Computed values

When Ta2CTeS [P3m1] is calculated with r2SCAN+rVV10, the ρλ along the worst axis is 410 ×10⁻¹⁶ Ω m².

When HfAuZn2 [Cmcm, No. 63] is calculated with r²SCAN, the ρλ along the worst axis is 25.4 ×10⁻¹⁶ Ω m².

We ran r²SCAN on La2WMoC3 [Cm, No. 8] and found that its ρλ along the worst axis is 34.3 ×10⁻¹⁶ Ω m².

When Hf2PtCu [P21/m, No. 11] is calculated with r²SCAN, the ρλ along the worst axis is 23.3 ×10⁻¹⁶ Ω m².

When Y8Zn2Ga [C2/m, No. 12] is calculated with r²SCAN, the ρλ along the worst axis is 47.0 ×10⁻¹⁶ Ω m² and the current spin polarisation P is 8 %.

We ran r²SCAN on La2Au3ZnGe4 [P-4m2, No. 115] and found that its ρλ along the worst axis is 38.8 ×10⁻¹⁶ Ω m².

When Zr2CuAs3 [P-4m2, No. 115] is calculated with r²SCAN, the ρλ along the worst axis is 53.1 ×10⁻¹⁶ Ω m².

We ran r²SCAN on SrAgSn [Pnma, No. 62] and found that its ρλ along the worst axis is 34.7 ×10⁻¹⁶ Ω m².